Calculated properties

Task: estimate the MEAM (force field) result for L12 TiCo$_3$ in Pm$\bar{3}$m, cubic ((110) in-plane biaxial strain of -1.2%).
Answer: energy relative to the unstrained cell 3.775 meV/atom and mean in-plane stress, positive in tension -4.349 GPa